With GGA-PBEsol, we obtain for Zr2Mo5CrN8 (space group P2/m) (at 9 GPa) a calculated energy band gap of 0.0 eV.

Calculations on zinc-blende CuCl (space group F-43m) (started as zinc blende) with GFN1-xTB (tight binding) yield an arithmetic mean of the Voigt and Reuss shear moduli of 12.66 GPa, a polycrystalline Young's modulus (Hill) of 35.47 GPa, a total energy per atom referenced to the wurtzite (B4) structure of -5.03 meV atom⁻¹, a Poisson's ratio (Hill) of 0.401 and a polycrystalline longitudinal elastic wave velocity vl of 4.412 km/s. Experiment gives it a shear modulus of 8.78 GPa (zincblende, Hill average from single-crystal stiffnesses, ultrasonic pulse), a Young's modulus of 24.8 GPa, a Poisson's ratio of 0.396 (zincblende, Hill average from single-crystal stiffnesses, ultrasonic pulse) and a longitudinal speed of sound of 3.512 km/s (zincblende, Hill average from single-crystal stiffnesses, ultrasonic pulse).

Calculations on Cd2STe (space group P-4m2) with MACE-MPA-0 (machine-learned potential) yield an atomic volume of 31 Å3/atom.

Calculations on orthorhombic Mo1 O9 W2 (space group Cmmm) ((001)-plane biaxial strain: -1%) with GGA-PBEsol yield a longest center-to-vertex distance in the O coordination polyhedron of 1.904 Å and a strain component in the direction normal to (001) of 0.118 %.

Calculations on gamma-titanium monoaluminide (space group P4/mmm) (pressurized to 9 GPa) with PET-OMAD-S (machine-learned potential) yield a lowest Γ-point phonon frequency excluding acoustic modes (imaginary reported as negative) of 296.3 cm^-1.

With WC, we obtain for SiGe (space group I-4m2) an average DOS within approximately ±0.2 eV of the Fermi level of 0.370 states/eV per atom and a ⟨vF⟩ of 13.18 10⁵ m/s.

With r²SCAN, we obtain for orthorhombic O4 Si1 Sn1 (space group Cmmm) ((001)-plane biaxial strain: -3%) an energy difference ΔE with respect to the unstrained lattice of 27.21 meV atom⁻¹ and an avg. in-plane stress (+ = tension) of -15.42 GPa.

With GGA-PBE, we obtain for monoclinic Al1 Ga2 In1 P4 (space group Cm) ((010)-plane biaxial strain: -1%) an atomic volume of 22 Å3/atom.

Calculations on PtNiCu6 (space group P4/mmm) (+3% biaxial strain in the (001) plane) with GGA-PBE yield an average DOS within approximately ±0.2 eV of the Fermi level of 0.490 states/eV per atom, an energy difference ΔE with respect to the unstrained lattice of 6.295 meV atom⁻¹ and an avg. in-plane stress (+ = tension) of 2.264 GPa.

With GGA-PBEsol, we obtain for tetragonal Al2 Ca1 O6 Zr1 (space group P4/mmm) (at the lattice parameters of PbAl2ZrO6) a mean nearest-neighbor separation of 1.993 Å and a ⟨dNN⟩ (Ca site, 12-fold coordination) of 2.729 Å.

With GGA-PBE, we obtain for rhombohedral Co1 Ge2 Si2 Ti1 (space group R3m) a lattice parameter a of 3.713 Å, a lattice constant c of 23.60 Å, a mass density of 5.448 g/cm^3 and a mean nearest-neighbor separation of 2.399 Å.

With GGA-PBEsol, we obtain for monoclinic Al2 As5 In4 Sb1 (space group Cm) ((100)-plane biaxial strain: -1%) an energy difference ΔE with respect to the unstrained lattice of 2.206 meV atom⁻¹ and an avg. in-plane stress (+ = tension) of -1.166 GPa.